{"compound": "ordered Sc0.5Al0.5N", "space_group": "P4/mmm, #123", "method": "GGA-PBE", "G_VRH [GPa]": 166.2, "E_Hill [GPa]": 395.8, "c11 [GPa]": 462.1, "c12 [GPa]": 50.83, "c13 [GPa]": 130.7}
{"compound": "ZrSiC2", "space_group": "P3m1, #156", "method": "GGA-PBE", "G_VRH [GPa]": 35.34, "E_Hill [GPa]": 98.75, "c11 [GPa]": 271.4, "c12 [GPa]": 92.35, "c13 [GPa]": 93.11}
{"compound": "ordered Mg0.5Zn0.5O", "space_group": "P3m1, #156", "method": "rigid-ion Morse (force field)", "G_VRH [GPa]": 34.34, "E_Hill [GPa]": 94.89, "c11 [GPa]": 190.8, "c12 [GPa]": 126.5, "c13 [GPa]": 110.4, "c33 [GPa]": 146.9}
{"compound": "Zn3Ru2", "space_group": "P4132, #213", "method": "SevenNet-l3i5 (machine-learned potential)", "G_VRH [GPa]": 24.08, "E_Hill [GPa]": 67.92, "c11 [GPa]": 152.3, "c12 [GPa]": 113.4, "c44 [GPa]": 27.76}
{"compound": "Y3PbC", "space_group": "Pm-3m, #221", "method": "PET-MAD-S 1.6 (machine-learned potential)", "G_VRH [GPa]": 58.17, "E_Hill [GPa]": 140.7, "c11 [GPa]": 164.3, "c12 [GPa]": 39.04, "c44 [GPa]": 55.36, "Hill-averaged Poisson ratio": 0.210}
{"compound": "MnZnTe2", "space_group": "P-6m2, #187", "method": "MACE-MPA-0 (machine-learned potential)", "G_VRH [GPa]": 9.89, "E_Hill [GPa]": 27.36, "c11 [GPa]": 60.10, "c12 [GPa]": 48.06, "c13 [GPa]": 25.25, "c33 [GPa]": 47.72}
{"compound": "Ga2NP", "space_group": "P-4m2, #115", "method": "PET-OMat-S (machine-learned potential)", "G_VRH [GPa]": 71.06, "E_Hill [GPa]": 174.3, "c11 [GPa]": 229.4, "c12 [GPa]": 23.02, "c13 [GPa]": 70.27, "c33 [GPa]": 170.7}
{"compound": "Hf3In2Ga3", "space_group": "P-6m2, #187", "method": "PET-OMat-S (machine-learned potential)", "G_VRH [GPa]": 34.39, "E_Hill [GPa]": 90.23, "c11 [GPa]": 114.0, "c12 [GPa]": 61.84, "c13 [GPa]": 54.87, "c33 [GPa]": 151.9}